DFT results

GGA-PBEsol predicts that the band of the Si-O stretch of OH bonded to Ru and Si (mixed with the Si-O stretch of OH bonded to Si; one mode per cell) at the reacting site before the step O-H* + O-Ru(C5H5)* → (O)2Ru* + CpH (earlier: RuCp2 binds at O-H and loses Cp as CpH) on a-SiO<sub>2</sub> surface at a coverage of 4.1 OH/nm² (cell covering 1.5 square nanometres) (remark: one small patch, and a learned potential made the glass) has a mean length of the bonds involved in the stretch of 1.647 Å.